Simulation summary

amorphous In-Zn oxide (In:Zn = 5:1), In atom (bonded to 5 O; to 6 O without the defect; 2.39 Å from the defect) at an O vacancy with one H 3.4 Å away (charge -1; as H on metal; the missing O was bonded to 3 In and 1 Zn; the metals nearest to the vacant site are In at 1.7 Å, In at 2.0 Å, In at 2.4 Å, In at 2.5 Å and Zn at 3.7 Å) by r2SCAN meta-GGA (remark: such values missed their lab check, which had only other elements; a learned potential made the glass; the structure isn't a minimum in HSE06; it may ionize in a larger cell; metals trap two of the electrons, and in HSE06 such forms are almost never as stable as charge +1) -> indium-115 quadrupolar coupling C_Q 314 MHz, electric-field-gradient (EFG) asymmetry η 0.73
amorphous In-Ga-Zn oxide (In:Ga:Zn = 2:3:1), In atom (bonded to 4 O at 2.02 to 2.08 Å), defect-free, quenched sample 7 by HSE06 on r²SCAN geometries (remark: such values missed their lab check, which had only other elements; a learned potential made the glass; the sign means little, as η is near 1) -> indium-115 quadrupolar coupling C_Q -122 MHz
amorphous In-Ga-O with In:Ga = 2:1, In atom (bonded to 7 O at 2.10 to 2.52 Å), melt-quench model no. 4, without defects by HSE06 on r²SCAN geometries (remark: such values missed their lab check, which had only other elements; a learned potential made the glass) -> indium-115 quadrupolar coupling C_Q -251 MHz
amorphous In-Zn-O with In:Zn = 2:1, In atom (bonded to 5 O; 3.45 Å from the defect) at an O vacancy (charge 0; the missing O was bonded to 3 In; nearest metals In at 1.7 Å, In at 2.1 Å, In at 3.4 Å, In at 3.6 Å and In at 3.8 Å) by HSE06 on r²SCAN geometries (remark: such values missed their lab check, which had only other elements; a learned potential made the glass; it may ionize in a larger cell) -> indium-115 quadrupolar coupling C_Q 111 MHz
amorphous In-Ga-O with In:Ga = 3:1, In atom (bonded to 5 O; to 6 O without the defect; 2.40 Å from the defect) at an O vacancy (charge +2; the missing O was bonded to 4 In; nearest metals In at 2.1 Å, In at 2.2 Å, In at 2.4 Å, In at 2.6 Å and In at 3.5 Å) by LAK on r²SCAN geometries (remark: such values missed their lab check, which had only other elements; a learned potential made the glass; the structure isn't a minimum in HSE06) -> indium-115 quadrupolar coupling C_Q -151 MHz
amorphous In-Ga-O with In:Ga = 1:2, In atom (bonded to 6 O; to 5 O without the defect; 2.28 Å from the defect) at an O vacancy holding two H (charge +2; as one H on metal and a hydroxyl; the missing O was bonded to 2 In and 1 Ga; nearest metals Ga at 1.9 Å, In at 2.3 Å, In at 2.4 Å, In at 3.4 Å and Ga at 3.5 Å) by LAK on r²SCAN geometries (remark: such values missed their lab check, which had only other elements; a learned potential made the glass; includes a lasting rearrangement of the glass) -> indium-115 quadrupolar coupling C_Q -279 MHz
amorphous In-Ga-Zn oxide (In:Ga:Zn = 4:1:1), In atom (bonded to 5 O; 3.29 Å from the defect) at interstitial H (charge +1; as a hydroxyl; nearest metals In at 2.5 Å, In at 2.6 Å, In at 2.6 Å, In at 2.7 Å and Ga at 2.8 Å) by LAK on r²SCAN geometries (remark: such values missed their lab check, which had only other elements; a learned potential made the glass) -> indium-115 quadrupolar coupling C_Q 182 MHz
amorphous InGaZnO4 cooled from the melt at 3 K/ps, In atom (bonded to 5 O at 2.06 to 2.27 Å), melt-quench model no. 6, without defects by r2SCAN meta-GGA (remark: such values missed their lab check, which had only other elements; a learned potential made the glass) -> indium-115 quadrupolar coupling C_Q -229 MHz, electric-field-gradient (EFG) asymmetry η 0.36
amorphous 3:1:2 indium-gallium-zinc oxide, In atom (bonded to 6 O; 3.84 Å from the defect) at an O vacancy holding two H (charge 0; as two H on metals; the missing O was bonded to 4 In; nearest metals In at 2.1 Å, In at 2.2 Å, In at 2.5 Å, In at 2.5 Å and Ga at 3.6 Å) by r2SCAN meta-GGA (remark: such values missed their lab check, which had only other elements; a learned potential made the glass) -> indium-115 quadrupolar coupling C_Q 62 MHz, electric-field-gradient (EFG) asymmetry η 0.74
a-In2O3, In atom (bonded to 5 O at 2.08 to 2.14 Å), melt-quench model no. 7, without defects by r2SCAN meta-GGA (remark: such values missed their lab check, which had only other elements; a learned potential made the glass) -> indium-115 quadrupolar coupling C_Q 217 MHz, electric-field-gradient (EFG) asymmetry η 0.47
amorphous 5:1:3 indium-gallium-zinc oxide, In atom (neighbours O at 2.12, 2.14, 2.18, 2.19, 2.44 and 2.59 Å; nearest metal Zn at 3.31 Å; 2.68 Å from the defect) at interstitial H (charge +1; as a hydroxyl; nearest metals In at 2.6 Å, In at 2.6 Å, In at 2.7 Å, In at 2.7 Å and In at 2.8 Å) by r2SCAN meta-GGA (remark: such values missed their lab check, which had only other elements; a learned potential made the glass) -> indium-115 quadrupolar coupling C_Q -190 MHz, electric-field-gradient (EFG) asymmetry η 0.42
amorphous In-Ga-Zn oxide (In:Ga:Zn = 2:1:2), In atom (bonded to 5 O; 3.21 Å from the defect) at interstitial H (charge +1; as a hydroxyl; nearest metals Zn at 2.5 Å, In at 2.6 Å, In at 2.7 Å, Zn at 2.9 Å and In at 3.1 Å) by r2SCAN meta-GGA (remark: such values missed their lab check, which had only other elements; a learned potential made the glass) -> indium-115 quadrupolar coupling C_Q 245 MHz, electric-field-gradient (EFG) asymmetry η 0.17